First-principles data

## V_O with added F near the a-SiO$_{2}$/a-InGaZnO$_{4}$ interface, 2.2 Å into the a-InGaZnO$_{4}$ from interface 2
HSE06 results
remark: one site in one model; the defect moves or rebonds away from this site; an unsure charge correction; a lower structure may be missing; not checked against measurements
E$_{B}$, positive when bound, relative to interstitial F 5.1 Å deep in amorphous InGaZnO$_{4}$, E$_{F}$ = E$_{VBM}$ of amorphous InGaZnO$_{4}$: 1.43 eV
binding energy (positive if bound) relative to interstitial F 5.1 Å into the amorphous InGaZnO$_{4}$, Fermi level at mid-gap of amorphous InGaZnO$_{4}$: 1.43 eV